LDA predicts that neutral B in an interstitial position in Ni3Si (space group Pm-3m, No. 221) (supercell of 32 atoms, under silicon-rich conditions) (remark: doubtful: it includes the strain energy of another functional's geometry) has a formation energy of 0.0 eV.
PET-OMat-S (machine-learned potential) predicts that a neutral W-on-Te antisite (site 3 of 4) in Mo3WTe8 (space group P-6m2, No. 187) (relative to the pure elements, supercell of 36 atoms) (remark: doubtful: it includes the strain energy of another functional's geometry) has a formation energy of 4.4 eV.
r2SCAN gives a neutral H interstitial in CdHgTe2 (space group P3m1) (36-atom cell, from the pure elements) (remark: doubtful) a formation energy of 1.4 eV.
PW91 gives a neutral O monovacancy (next to 4 Zn) in ZnMgO2 (space group P3m1, No. 156) (relative to the pure elements, supercell of 32 atoms) (remark: doubtful: it includes the strain energy of another functional's geometry) a formation energy of 3.9 eV.
PBE gives a neutral Ga monovacancy (site 3 of 3) in AlGa5Sb6 (space group P2, No. 3) (relative to the pure elements, supercell of 24 atoms) (remark: doubtful: it relaxed to a cell whose proportions differ from the given one's by over 8%) a formation energy of 2.1 eV.
PBE predicts that a neutral Cd-on-Zn antisite in CdHg2ZnTe4 (space group I-4) (32-atom cell, from the pure elements) (remark: doubtful: it includes the strain energy of another functional's geometry) has a formation energy of 0.2 eV.
PET-OMAD-S (machine-learned potential) gives a neutral W monovacancy in MoWN2 (space group P3m1, No. 156) (relative to the pure elements, supercell of 36 atoms) a formation energy of 2.5 eV.
PBEsol+D3(BJ) predicts that a neutral B monovacancy in cristobalite-type BAsO4 (space group I-4, No. 82) (relative to the pure elements, supercell of 30 atoms) (remark: doubtful: it includes the strain energy of another functional's geometry) has a formation energy of 10.1 eV.
PBEsol gives a neutral O vacancy (site 1 of 8) in Hf3ZrO8 (space group P1) (36-atom cell, from the pure elements) a formation energy of 6.6 eV.
SevenNet-0+D3(BJ) (machine-learned potential) gives a neutral As monovacancy in Al2SbAs (space group P-4m2, No. 115) (relative to the pure elements, supercell of 32 atoms) a formation energy of 2.7 eV.
PBEsol gives neutral C in an interstitial position in AlZr2 (space group I4/mcm, No. 140) ((001) biaxial strain ε = -0.8%, 24-atom cell, Zr-rich limit) a formation energy of -0.4 eV.
PBE gives a neutral Se-on-Te antisite (next to 3 W) in WNbSe2Te2 (space group P3m1, No. 156) (relative to the pure elements, supercell of 24 atoms) (remark: doubtful: it includes the strain energy of another functional's geometry) a formation energy of -0.9 eV.
PBEsol predicts that a neutral S monovacancy (site 1 of 3) in a sheet of Hf2S3Se (relative to the pure elements, supercell of 36 atoms) has a formation energy of 3.4 eV.
PET-OMat-S (machine-learned potential) gives a neutral Ge vacancy (site 6 of 6) in SiGe (space group P1) (24-atom cell, Ge-rich) a formation energy of 2.4 eV.
LDA gives a neutral Mo vacancy (next to 6 Se) in WMoS2Se2 (space group P3m1) (36-atom cell, from the pure elements) (remark: doubtful: it includes the strain energy of another functional's geometry) a formation energy of 5.5 eV.
r2SCAN gives a neutral Ge-on-Si antisite (4-fold site) in Si2CGe (space group P63mc, No. 186) (relative to the pure elements, supercell of 32 atoms) (remark: doubtful: it includes the strain energy of another functional's geometry) a formation energy of 0.5 eV.